Computed values

With LDA on r2SCAN+rVV10 geometries, we obtain for a free-standing (111) film of 5 cation layers cut from monoclinic (P21/c) Hf0.5Zr0.5O2 (Hf and Zr in alternate planes, with 1 × (3 O replaced by 2 N) on each face per 49 Å² cell) (remark: not checked against measurements) an absolute electrostatic potential energy difference between the vacuum regions on either side of the slab of 0.04 eV.